Calculations on Hf on Al's site next to Zn on Al's site in wurtzite AlN (space group P63mc) (charge +1, spin 1/2, about Cs symmetry) with PBEsol on HSE06 geometries yield a net spin on all the Al atoms of 0.02 electrons, a net spin on all the Hf atoms of 0.00 electrons, a net spin on all the N atoms of 0.92 electrons and a net spin on all the Zn atoms of 0.06 electrons.
With DD-PBE0 on HSE06 geometries, we obtain for a Ni interstitial defect in alpha-aluminum oxide (space group R-3c) (q = +2, S = 1, approximate S6 symmetry) a net spin on all the Al atoms of -0.01 electrons, a net spin on all the Ni atoms of 1.66 electrons and a net spin on all the O atoms of 0.34 electrons.